compound & space group & system & theory & average outward relaxation of the first-neighbor shell around the defect [Å] & max. displacement of host atoms [Å] \\
\hline
SiC & P6$_{3}$/mmc & neutral vacant carbon site ($\mathrm{Va_{C}}$), 36-atom supercell & GGA-PBEsol & 0.058 & 0.061 \\
ordered Ge$_{0.75}$Si$_{0.25}$ & P-1 & neutral vacant germanium site ($\mathrm{Va_{Ge}}$) (next to 3 Ge and 1 Si), 32-atom supercell & r²SCAN & -0.262 & 0.403 \\
Ti$_{4}$CN$_{3}$ & P-3m1 & neutral vacant carbon site ($\mathrm{Va_{C}}$), 32-atom supercell & GGA-PBEsol & 0.055 & 0.056 \\
ZnSnN2 & R3m & neutral N vacancy (next to 1 Sn and 3 Zn), 28-atom cell & GGA-PBEsol & 0.177 & 0.358 \\